Simulation summary

Within DFT-r2SCAN, an O vacancy (charge +1; the missing O was bonded to 1 In and 3 Zn; nearest metals Zn at 1.6 Å, In at 2.1 Å, Zn at 2.1 Å, Zn at 2.5 Å and Zn at 3.1 Å) in amorphous ternary oxide containing indium and zinc in a mole ratio of 1 to 3 (remark: not checked against measurements; a learned potential made the glass; it may ionize in a larger cell; this form is never the stable one in HSE06) is found to have a standard deviation of the whole ESR pattern from In, Ga and H hyperfine splittings of 34.6 mT, a standard deviation of the whole ESR pattern from In, Ga and H hyperfine splittings (without the nucleus that adds most) of 20.7 mT and a participation ratio of the spin (as a share of a cell of about 150 atoms) of 0.107. Within rev-vdW-DF2, solid Mo(C2HF2N)(CO)5 (C2HF2N has SMILES [C-]#[N+]C(F)F) (molecular crystal, space group P-1, 2 formula units per primitive cell, hypothetical packing copied from the Cr analogue) (remark: this method missed its lab check on differences between like compounds) is found to have a change in zero-point energy on sublimation of -4.6 kJ/mol. a neutral N atom interacting with a neutral Lu atom in vacuum (head-on approach along the lowest potential curve found, at the stated c.m. energy) was studied in scalar-relativistic CCSD(T) (remark: not checked against measurements; less sure, as one determinant describes the pair poorly), where its distance of closest approach (at 1 eV) equals 1.429 Å, its distance of closest approach (at 3 eV) equals 1.367 Å, its distance of closest approach (at 10 eV) equals 1.231 Å and its distance of closest approach (at 30 eV) equals 1.054 Å. C at an interstitial site paired with S on a lattice site in diamond cubic Si [Fd-3m, No. 227] (charge +1, spin 1/2, about Cs symmetry, nucleus: Si with 1 C at 1.89 Å and 3 Si at 2.35 to 2.43 Å, 1.89 Å from the atom with the most spin) was studied in DD-PBE0 on HSE06 geometries, where its net spin on the atom (in its Voronoi cell) equals 0.014 electrons. Within CCSD(T)//PBE0-D3(BJ), the gas-phase reaction InH3(NH3) → InH3 + NH3 is found to have a bond dissociation enthalpy at 298 K of 72.0 kJ/mol. gaseous ZnCl(OAc) (name: (acetato)chlorozinc) was studied in ωB97X-D3(BJ), where its Zn-Cl distance equals 2.102 Å, its Zn-O distance (center to ligand) equals 2.017 Å, its Cl-Zn-O angle equals 147 degrees and its O-Zn-O angle equals 66 degrees. Within rev-vdW-DF2//r²SCAN+rVV10, the reaction OMe* + aniline → NHPh* + MeOH on (101) surface of α-cristobalite SiO2 at a coverage of 4.9 OCH3 nm⁻² (1.63 nm² surface unit cell) (remark: r2SCAN+rVV10 missed its lab check on barriers) is found to have an activation barrier (from the adsorbed state) of 1.96 eV and a transition-state energy (relative to the separated reactants) of 1.40 eV. Within DFT-r2SCAN, an In atom (neighbours O at 2.10, 2.10, 2.23, 2.24, 2.40 and 2.44 Å; nearest metal Ga at 3.07 Å; 3.75 Å from the defect) at an O vacancy (charge +1; the missing O was bonded to 1 In and 3 Ga; nearest metals Ga at 1.6 Å, Ga at 1.8 Å, Ga at 2.3 Å, In at 2.4 Å and Ga at 3.2 Å) in amorphous mixed oxide of indium, gallium and zinc in the atomic proportions 1:3:2 (remark: a learned potential made the glass; this form is never the stable one in HSE06) is found to have a net s spin on the atom (in its PAW sphere) of 0.002 electrons, a net p spin on the atom (in its PAW sphere) of 0.000 electrons and a net d spin on the atom (in its PAW sphere) of 0.000 electrons. A Zn atom (bonded to 4 O at 1.94 to 2.08 Å) (the lower in coupling of 2 such) in amorphous mixed oxide of indium, gallium and zinc in the atomic proportions 2:1:2 (no defects, quench #1) was studied in DFT-r2SCAN (remark: such values missed their lab check; a learned potential made the glass), where its quadrupole coupling C_Q of ⁶⁷Zn equals 17.1 MHz and its field-gradient asymmetry η equals 0.37. an adlayer of cod on Pt(111) (1.69 nm² cell, cod: 1,5-cyclooctadiene) was studied in rev-vdW-DF2 (remark: not checked against measurements; a forced packing, past saturation), where its mean adsorption energy per adsorbate (negative if bound) (3.5 per nm²) equals -1.47 eV and its mean adsorption energy per adsorbate (negative if bound) (4.1 per nm²) equals -0.79 eV. Within DFT-r2SCAN, monoclinic (P21/c) HfO2 with Mg on 3.12% of the cation sites and compensating vacancies on 1.56% of the O sites (clamped to the polar phase's (001) plane at +1% biaxial strain, in its own lowest orientation, one quasi-random Hf31MgO63 cell) (remark: not checked against measurements) is found to have a shortest edge of the pseudocubic cell of 5.078 Å, a middle edge of the pseudocubic cell of 5.240 Å and a longest edge of the pseudocubic cell of 5.291 Å. Within HSE06 (partly with r²SCAN force constants) + T-matrix and Boltzmann transport, an As-for-Ga substitution in rhombohedral Ga1 In1 O4 Zn1 [R3m, No. 160] (ordered structural model, uncharged defects at 1 × 10²⁶ m⁻³, orientation-averaged) (remark: the same calculation in r2SCAN missed its lab check; the real, disordered material conducts heat much less well; probably a little high, from the phonon mesh) is found to have a reduction of the lattice thermal conductivity at 300 K of 32 % and an added thermal resistivity at 300 K of 18 m K/kW. initially clean a-HfO2 after O → 2 Cl exchange at 0.8 O sites per nm² (surface unit cell of 1.20 nm²) was studied in r²SCAN+rVV10 (remark: one patch of a glass that a learned potential made), where its highest occupied level of the slab (relative to vacuum) equals -7.55 eV and its lowest unoccupied level of the slab (relative to vacuum) equals -3.19 eV. polar orthorhombic (Pca21) HfO2 with Nd on 18.8% of the cation sites and compensating vacancies on 4.69% of the O sites (stress-free, one quasi-random Hf26Nd6O61 cell, single domain, axis 1 the long one and 3 along the polarization as counted from fluorite) was studied in r²SCAN+rVV10 (remark: not checked against measurements; the polar phase is strongly distorted), where its piezoelectric constant d33 equals -1.6 pm/V, its piezoelectric constant d31 equals -1.6 pm/V, its piezoelectric constant d32 equals -0.5 pm/V, its piezoelectric constant d15 equals 1.7 pm/V, its piezoelectric constant d24 equals 5.3 pm/V and its piezoelectric constant d33,f of a clamped film (along c) equals -2.32 pm/V. gaseous Ru(CO)3(NH3) (name: amminetricarbonylruthenium) was studied in ωB97X-D3(BJ), where its shortest Ru-C distance (center to ligand) equals 1.850 Å, its longest Ru-C distance (center to ligand) equals 1.904 Å, its Ru-N distance equals 2.206 Å, its smallest C-Ru-C angle equals 89 degrees, its largest C-Ru-C angle equals 141 degrees and its smallest C-Ru-N angle equals 93 degrees. C at an interstitial site in ZB InP (chemical potentials referenced to the elemental phases) was studied in DFT-HSE06 (remark: a lower state may be missing; not checked against measurements), where its formation energy with Fermi level in mid gap equals 4.77 eV, its most stable charge with Fermi level in mid gap equals 1 e, its formation energy with Fermi level at valence band top (charge +2) equals 3.75 eV, its formation energy with Fermi level at valence band top (charge +1) equals 4.07 eV and its formation energy with Fermi level at valence band top (charge 0) equals 4.89 eV. Within LAK with a full core hole on r²SCAN geometries, an O atom (neighbours Ga at 1.85 Å (which has 4 O), Zn at 2.01 Å (4 O), Zn at 2.04 Å (3 O), Zn at 2.29 Å (4 O); 3.11 Å from the defect) at an O vacancy (charge 0; the missing O was bonded to 1 In and 2 Zn; nearest metals Zn at 1.6 Å, Zn at 1.7 Å, In at 1.9 Å, Zn at 3.0 Å and Zn at 3.0 Å) in amorphous mixed oxide of indium, gallium and zinc in the atomic proportions 1:3:6 (broadening of 1 eV, energy axis shifted so the ZnO peak matches experiment) (remark: such values missed their lab check; a learned potential made the glass) is found to have an onset of the O K-edge absorption (where the cross-section reaches 0.25 Mb) of 531.93 eV, a centroid of the O K-edge absorption (over 528 to 548 eV) of 538.53 eV, a peak energy of the O K-edge absorption (1st of 3 peaks) of 534.4 eV, a peak energy of the O K-edge absorption (2nd of 3 peaks) of 536.2 eV and a peak energy of the O K-edge absorption (3rd of 3 peaks) of 544.1 eV. Within r²SCAN + dilute-defect thermodynamics with r²SCAN vibrations, a vacant Zr site in tetragonal Al3 Zr1 [I4/mmm, No. 139] (D0₂₃ structure) (remark: this method missed its lab check on diffusion in compounds) is found to have a log10 of the equilibrium concentration per lattice site at 400 °C (stoichiometric crystal) of -11.8, a log10 of the equilibrium concentration per lattice site at 400 °C (0.2 at.% excess Al) of -3.1 and a log10 of the equilibrium concentration per lattice site at 400 °C (0.2 at.% excess Zr) of -18.8. Within rev-vdW-DF2, Ru(acac)3 adsorbed on Ru/Si-terminated CsCl-type RuSi(110) (acac: acetylacetonate) (remark: this method missed its lab check on binding energies) is found to have a harmonic free energy of adsorption at 10 Pa (200 °C) of 0.61 eV, a harmonic free energy of adsorption at 10 Pa (300 °C) of 1.00 eV and a harmonic free energy of adsorption at 10 Pa (400 °C) of 1.39 eV. Within r²SCAN ΔSCF on r²SCAN+rVV10 geometries, a surface W atom (bonded to 10 W, and to N of the adsorbate; 0.1 Å above the adsorbate-free surface's top heavy atom) beside reacted SiMe3(NHSiMe3) (split into C5H16NSi2 (on W) and CH3 (on W)) on pristine W(110) (surface coverage 0.88 nm⁻²) (remark: its lab check passed, but had no case like this; other products may be lower) is found to have a core-level W 4f7/2 binding energy (from the Fermi level, calibrated to one measured line) of 31.32 eV, a core-level W 4f7/2 binding-energy shift (relative to the substrate's own line) of -0.08 eV, an initial-state part of the W 4f7/2 shift (relative to the substrate's own line) of 0.08 eV and a final-state (screening) part of the W 4f7/2 shift (relative to the substrate's own line) of -0.16 eV. Within r²SCAN+rVV10, the reaction RuO4 → RuO3* + O* at a full inhibitor layer of 1,2,4-triazole (bound by triazole → C2H2N3* + ½ H2; 5.6 per nm²), less one molecule per cell, on bare (100) face of TiN (1.78 nm² surface unit cell) (remark: not checked against measurements) is found to have a reaction energy (from the separated reactants to the adsorbed products) of -5.09 eV. Within HSE06-D3(BJ)//r²SCAN+rVV10, the etch step (*Ge)(*GeH)2GeH + NH3(g) → (*Ge)(*GeH)GeH(NH2) + *GeH2 (NH3 breaking the Ge-Ge chain bond) on Ge(110) surface with each topmost Ge atom bonded to one H atom (1.36 nm² supercell) (remark: not checked against measurements) is found to have an adsorption energy before reaction (negative if bound) of -0.16 eV and a reaction energy (from the separated reactants to the product) of 1.23 eV. Within LAK on r²SCAN geometries, an In atom (bonded to 6 O; 2.89 Å from the defect) at interstitial H (charge -1; as H on metal; nearest metals In at 1.8 Å, In at 1.9 Å, In at 2.8 Å, In at 2.9 Å and In at 3.5 Å) in amorphous form of In2O3 (remark: such values missed their lab check, which had only other elements; a learned potential made the glass; usually not the lowest form at this charge) is found to have a quadrupole coupling C_Q of ¹¹⁵In of 173 MHz. Within rev-vdW-DF2, the dissociation of adsorbed CH2C(O)O into adsorbed CHC(O)O and H on Rh(111) (remark: this method missed its lab check) is found to have an activation barrier from the adsorbed reactant of 0.81 eV.